Simulation summary

Task: estimate the hybrid DFT (HSE06) result for ordered ZnS0.125Se0.875 (P3m1).
Answer: density 5.057 g/cm³, mean distance to the nearest neighbour 2.442 Å, lattice constant a 4.000 Å, lattice constant c 26.25 Å and mean distance from the Zn site to its 4 nearest neighbours 2.454 Å

Q: What does DFT (r2SCAN) give for YAuZn (Pnma)?
A: The density is 9.571 g/cm³, the mean distance to the nearest neighbour is 2.747 Å, the lattice constant a is 6.968 Å, the lattice constant b is 4.508 Å, the lattice constant c is 7.760 Å and the mean distance from the Y site to its 16 nearest neighbours is 3.306 Å.

Q: What does DFT (r2SCAN) give for CoIr2Pd2 (I4/mmm)?
A: The density is 15.60 g/cm³, the mean distance to the nearest neighbour is 2.636 Å, the lattice constant a is 2.706 Å, the lattice constant c is 19.08 Å and the mean distance from the Ir site to its 12 nearest neighbours is 2.686 Å.

Task: estimate the DFT (r2SCAN) result for Ni6AlSe2 (I4mm).
Answer: density 7.608 g/cm³, mean distance to the nearest neighbour 2.373 Å, lattice constant a 3.567 Å and lattice constant c 18.43 Å

Q: What does DFT (r2SCAN) give for Ta4AuC2Bi (P-6m2)?
A: The density is 15.25 g/cm³, the mean distance to the nearest neighbour is 2.383 Å, the lattice constant a is 3.301 Å, the lattice constant c is 13.31 Å and the mean distance from the Bi site to its 6 nearest neighbours is 2.982 Å.

Q: What does hybrid DFT (HSE06) give for ordered MgS0.25Se0.5Te0.25 (C222) (C222 order)?
A: The density is 3.198 g/cm³, the mean distance to the nearest neighbour is 2.540 Å, the lattice constant a is 5.985 Å, the lattice constant b is 18.05 Å and the lattice constant c is 11.96 Å.

Q: What does DFT (r2SCAN) give for WCo4Al3 (I4/mmm)?
A: The density is 8.626 g/cm³, the mean distance to the nearest neighbour is 2.496 Å, the lattice constant a is 4.103 Å, the lattice constant c is 11.45 Å and the mean distance from the Co site to its 8 nearest neighbours is 2.501 Å.

Task: estimate the DFT (r2SCAN) result for La2Co2NiPt (Imm2).
Answer: density 8.807 g/cm³ and mean distance to the nearest neighbour 2.581 Å

Q: What does DFT (r2SCAN) give for Pb4TaNbO9 (P3c1)?
A: The density is 8.242 g/cm³, the mean distance to the nearest neighbour is 2.071 Å, the lattice constant a is 5.931 Å, the lattice constant c is 16.49 Å and the mean distance from the Pb site to its first shell of neighbours is 2.676 Å.

Task: estimate the DFT (PBEsol) result for YPt2Zn3 (P6/mmm).
Answer: density 11.18 g/cm³, mean distance to the nearest neighbour 2.672 Å, lattice constant a 5.224 Å, lattice constant c 4.244 Å and mean distance from the Y site to its 18 nearest neighbours 3.249 Å

Task: estimate the rev-vdW-DF2 result for In2TiSe3 (P21/m).
Answer: density 5.718 g/cm³, mean distance to the nearest neighbour 2.700 Å, lattice constant a 7.776 Å, lattice constant b 3.744 Å, lattice constant c 10.34 Å and β of the conventional cell 97.05 °

Task: estimate the DFT (r2SCAN) result for CrNiAl2 (P4/mmm).
Answer: density 5.360 g/cm³, mean distance to the nearest neighbour 2.526 Å, lattice constant a 2.934 Å, lattice constant c 5.927 Å and mean distance from the Cr site to its 8 nearest neighbours 2.598 Å

Q: What does DFT (PBEsol) give for Ir2Co8NiRu (C2)?
A: The density is 12.44 g/cm³, the mean distance to the nearest neighbour is 2.483 Å, the lattice constant a is 8.323 Å, the lattice constant b is 7.560 Å, the lattice constant c is 4.378 Å and the β of the conventional cell is 100.0 °.

Task: estimate the DFT (r2SCAN) result for Zn3ScInSe6 (R3).
Answer: density 4.858 g/cm³, mean distance to the nearest neighbour 2.475 Å, lattice constant a 7.020 Å, lattice constant c 19.93 Å and mean distance from the Sc site to its 4 nearest neighbours 2.583 Å

Q: What does DFT (r2SCAN) give for Sc3HfAg4 (P4/mmm)?
A: The density is 7.802 g/cm³, the mean distance to the nearest neighbour is 2.947 Å, the lattice constant a is 3.388 Å, the lattice constant c is 13.81 Å and the mean distance from the Ag site to its 8 nearest neighbours is 2.953 Å.

Task: estimate the DFT (r2SCAN) result for Ba2Zn7Ge (P-4m2).
Answer: density 6.114 g/cm³, mean distance to the nearest neighbour 2.782 Å, lattice constant a 4.511 Å, lattice constant c 10.74 Å and mean distance from the Ge site to its 4 nearest neighbours 2.637 Å

Task: estimate the DFT (PBEsol) result for FeCo3Ni (Pmm2) (remark: not the ground state).
Answer: density 9.342 g/cm³, mean distance to the nearest neighbour 2.426 Å, lattice constant a 2.431 Å, lattice constant b 3.478 Å, lattice constant c 12.25 Å and mean distance from the Fe site to its 12 nearest neighbours 2.452 Å

Q: What does DFT (r2SCAN) give for Ca4Pd3PtZn2 (C2)?
A: The density is 6.338 g/cm³, the mean distance to the nearest neighbour is 2.744 Å, the lattice constant a is 9.671 Å, the lattice constant b is 5.732 Å, the lattice constant c is 8.465 Å and the β of the conventional cell is 115.9 °.

Q: What does DFT (r2SCAN) give for Cu2CdGeTe4 (Ama2)?
A: The density is 5.889 g/cm³, the mean distance to the nearest neighbour is 2.595 Å, the lattice constant a is 8.786 Å, the lattice constant b is 8.676 Å and the lattice constant c is 12.17 Å.
Experiment gives Cu2CdGeTe4 (tetragonal, I-42m) a density of 6.05 g/cm³.

Task: estimate the DFT (r2SCAN) result for CrWPt6 (P-6m2).
Answer: density 19.34 g/cm³, lattice constant a 5.521 Å, lattice constant c 4.576 Å and mean distance from the W site to its 12 nearest neighbours 2.766 Å

Q: What does DFT (r2SCAN) give for Ba2NiGe2O7 (P-421m)?
A: The density is 5.016 g/cm³, the mean distance to the nearest neighbour is 1.921 Å, the lattice constant a is 8.429 Å, the lattice constant c is 5.505 Å and the mean distance from the Ni site to its 4 nearest neighbours is 1.945 Å.

Task: estimate the DFT (PBEsol) result for UPt5Al2 (I4/mmm).
Answer: density 16.62 g/cm³, mean distance to the nearest neighbour 2.665 Å, lattice constant a 4.054 Å, lattice constant c 15.40 Å and mean distance from the Pt site to its first shell of neighbours 2.878 Å

Q: What does DFT (r2SCAN) give for Sn2GeO3 (C2/c)?
A: The density is 6.257 g/cm³, the mean distance to the nearest neighbour is 2.057 Å, the lattice constant a is 6.932 Å, the lattice constant b is 9.339 Å, the lattice constant c is 5.956 Å and the β of the conventional cell is 99.74 °.

Task: estimate the DFT (r2SCAN) result for B20-type rhodium germanide.
Answer: density 9.864 g/cm³, mean distance to the nearest neighbour 2.412 Å, lattice constant a 4.908 Å and shortest distance from Rh to another atom 2.412 Å
Measurements on RhGe (P213) find a = 4.862 Å (FeSi type (B20)). Measurements on RhGe (Pnma) find a density of 9.7 g/cm³ (experimental, not X-ray).

Task: estimate the DFT (PBEsol) result for Na2FeRuSe6 (R-3).
Answer: density 5.663 g/cm³, mean distance to the nearest neighbour 2.491 Å, lattice constant a 6.952 Å, lattice constant c 14.22 Å and mean distance from the Se site to its 2 nearest neighbours 2.448 Å

Task: estimate the DFT (r2SCAN) result for L12 TiPt3 (-1% uniaxial strain along [110]).
Answer: density 17.46 g/cm³, mean distance to the nearest neighbour 2.747 Å, shortest distance from Pt to its first shell of neighbours 2.747 Å, longest distance from Pt to its first shell of neighbours 2.778 Å and mean transverse strain 0.296 %

Task: estimate the DFT (r2SCAN) result for Au3Cu4Si (P4/mmm).
Answer: density 12.88 g/cm³, mean distance to the nearest neighbour 2.633 Å and shortest distance from Cu to its first shell of neighbours 2.513 Å

Task: estimate the DFT (r2SCAN) result for GaBi (gallium bismuthide) (I4/m).
Answer: density 8.856 g/cm³, mean distance to the nearest neighbour 2.906 Å, lattice constant a 11.36 Å, lattice constant c 3.238 Å and mean distance from the Ga site to its 9 nearest neighbours 3.042 Å

Q: What does DFT (r2SCAN) give for KAgGaBO4 (I-4)?
A: The density is 5.036 g/cm³, the mean distance to the nearest neighbour is 1.798 Å, the lattice constant a is 5.037 Å, the lattice constant c is 7.576 Å and the mean distance from the K site to its 4 nearest neighbours is 2.517 Å.

Task: estimate the DFT (r2SCAN) result for Pb2SnTiO6 (Fm-3m).
Answer: density 8.713 g/cm³, mean distance to the nearest neighbour 2.145 Å, lattice constant a 8.021 Å and mean distance from the Sn site to its 6 nearest neighbours 2.050 Å

Task: estimate the DFT (r2SCAN) result for Hf2Ti7C6 (P1).
Answer: density 6.621 g/cm³, mean distance to the nearest neighbour 2.108 Å, lattice constant a 5.413 Å, lattice constant b 5.413 Å, lattice constant c 7.754 Å and mean distance from the Ti site to its first shell of neighbours 2.156 Å

Task: estimate the DFT (PBEsol) result for MnFePdNi (Pmmm).
Answer: density 9.410 g/cm³, mean distance to the nearest neighbour 2.576 Å, lattice constant a 3.637 Å, lattice constant b 3.649 Å, lattice constant c 3.669 Å and mean distance from the Pd site to its 12 nearest neighbours 2.582 Å